DFT results

V₂O₅ in Pbam
functional: r²SCAN
electron DOS effective mass: 1.4 mₑ
effective DOS Nc (T = 300 K): 4.3e+19 cm⁻³
E_CB2 − E_CB1: 0.21 eV
mh: 2.6 mₑ
DOS effective mass m*_DOS (holes): 3.6 mₑ
valence band effective density of states Nv at 300 K: 1.7e+20 cm⁻³

SrCoIrP₂ in I-4m2
functional: r²SCAN
ratio of absorption cross-section to particle volume for a small sphere suspended in water at wavelengths of 400 to 700 nm: 20 μm²/μm³
ratio of absorption cross-section to particle volume for a small sphere suspended in water at wavelengths of 700 to 1350 nm: 8.4 μm²/μm³